{"formula": "D019 Ti3In", "sg": "P63/mmc", "case": "(10-10) surface, 15.2 Å film", "xc": "DFT-r2SCAN", "surface energy [J/m2]": 1.81}
{"formula": "Au2RhY", "sg": "No. 139", "case": "(100) facet, 6.0 Å thin film", "xc": "DFT-HSE06", "remark": "doubtful: it includes the strain energy of another functional's geometry", "surface energy [J/m2]": 1.71}
{"formula": "PdPtTe2Se2", "sg": "No. 14", "case": "(010) facet, 6.5 Å thin film", "xc": "DFT-HSE06", "remark": "doubtful: it includes the strain energy of another functional's geometry", "surface energy [J/m2]": 0.07}
{"formula": "Ag8Al", "sg": "I4/mmm", "case": "(001) surface, 4.1 Å film", "xc": "r²SCAN+SOC", "remark": "doubtful: it includes the strain energy of another functional's geometry", "surface energy [J/m2]": 1.05}
{"formula": "Ag3Au2Mg2", "sg": "No. 12", "case": "(100) facet, 8.8 Å thin film", "xc": "DFT-r2SCAN", "surface energy [J/m2]": 1.15}
{"formula": "VPt4Pd2", "sg": "C2/m", "case": "(110) surface, 3.5 Å film", "xc": "optPBE-vdW", "remark": "doubtful: it includes the strain energy of another functional's geometry", "surface energy [J/m2]": 1.91}
{"formula": "Sr2ScBiO6", "sg": "P21/c", "case": "(010) surface, 5.8 Å film", "xc": "SevenNet-0 (machine-learned potential)", "surface energy [J/m2]": 0.89}
{"formula": "Pt (platinum)", "case": "(311) facet, 4.7 Å thin film", "xc": "MEAM (force field)", "surface energy [J/m2]": 2.06, "experiment": "Pt (Fm-3m): mean surface energy = 2.28 J/m² (solid at melting point)"}
{"formula": "BaMnAs2O8", "sg": "C2/m", "case": "(100) surface, 8.1 Å film", "xc": "DFT-PBEsol", "remark": "not the ground state", "surface energy [J/m2]": 1.06}
{"formula": "Ca2Cu3Zn", "sg": "P63/mmc", "case": "(10-10) surface, 9.2 Å film", "xc": "DFT-PBEsol", "surface energy [J/m2]": 0.78}
{"formula": "InNi2Te", "sg": "No. 57", "case": "(100) facet, 7.9 Å thin film", "xc": "DFT-r2SCAN", "surface energy [J/m2]": 1.27}
{"formula": "ThZn4", "sg": "I4/mmm", "case": "(100) surface, 6.3 Å film", "xc": "optPBE-vdW", "remark": "doubtful: it includes the strain energy of another functional's geometry", "surface energy [J/m2]": 1.34}
{"formula": "RhNaS2", "sg": "No. 164", "case": "(10-10) facet, 9.3 Å thin film", "xc": "SevenNet-l3i5 (machine-learned potential)", "surface energy [J/m2]": 0.55}
{"formula": "FeLa3C3", "sg": "No. 63", "case": "(010) facet, 10.6 Å thin film", "xc": "PET-OMat-S (machine-learned potential)", "surface energy [J/m2]": 0.61}
{"formula": "Rb2HgGeSe4", "sg": "I-42m", "case": "(001) surface, 17.3 Å film", "xc": "PET-OMat-S (machine-learned potential)", "surface energy [J/m2]": 0.42}
{"formula": "Cu2Al", "sg": "P-3m1", "case": "(10-10) surface, 10.7 Å film", "xc": "r²SCAN+D3(BJ)-ATM", "remark": "doubtful: the cell's symmetry or starting geometry may have kept it from a lower structure", "surface energy [J/m2]": 2.02}
{"formula": "AgBa5", "sg": "No. 123", "case": "(110) facet, 8.8 Å thin film", "xc": "PET-MAD-S 1.6 (machine-learned potential)", "surface energy [J/m2]": 0.32}
{"formula": "Ga4Ag2Sc3", "sg": "No. 12", "case": "(010) facet, 8.8 Å thin film", "xc": "DFT-PBEsol", "surface energy [J/m2]": 1.41}
{"formula": "PdCu4", "sg": "C2/m", "case": "(010) surface, 5.5 Å film", "xc": "PET-OMat-S (machine-learned potential)", "surface energy [J/m2]": 1.57}
{"formula": "BiCu2Sc2", "sg": "No. 127", "case": "(101) facet, 6.7 Å thin film", "xc": "DFT-PBEsol", "surface energy [J/m2]": 1.30}
{"formula": "GaPdSc", "sg": "No. 189", "case": "(10-10) facet, 6.3 Å thin film", "xc": "PET-OMat-S (machine-learned potential)", "surface energy [J/m2]": 1.48}
{"formula": "Pt2NiAl4", "sg": "R-3m", "case": "(10-10) surface, 3.6 Å film", "xc": "DFT-r2SCAN", "surface energy [J/m2]": 1.83}
{"formula": "Ni2RhSc3", "sg": "No. 123", "case": "(101) facet, 9.0 Å thin film", "xc": "DFT-HSE06", "remark": "doubtful: it includes the strain energy of another functional's geometry", "surface energy [J/m2]": 1.88}
{"formula": "Ir3Cr", "sg": "No. 194", "case": "(0001) facet, 4.3 Å thin film", "xc": "vdW-DF-C09", "remark": "doubtful: it includes the strain energy of another functional's geometry", "surface energy [J/m2]": 3.47}